[PBEsol on HSE06 geometries] wurtzite AlN (P63mc), Be on Al's site next to Mg on Al's site, charge 0, spin 1, about C1 symmetry, nucleus: Al with 4 N at 1.83 to 1.89 Å, 1.89 Å from the atom with the most spin (remark: the isotropic part lacks core polarization): ²⁷Al isotropic hyperfine coupling constant = -10.6 MHz, ²⁷Al dipolar hyperfine coupling b (A_∥ = a_iso + 2b) = 0.24 MHz
[r2SCAN on HSE06 geometries] α-Al2O3 (R-3c), C on O's site next to Ca on Al's site, charge -1, spin 1, about C1 symmetry, nucleus: Al with 5 O at 1.85 to 1.98 Å and 1 C at 2.08 Å, 2.08 Å from the atom with the most spin (remark: the isotropic part lacks core polarization): ²⁷Al isotropic hyperfine coupling constant = 33.6 MHz, ²⁷Al dipolar hyperfine coupling b (A_∥ = a_iso + 2b) = 5.80 MHz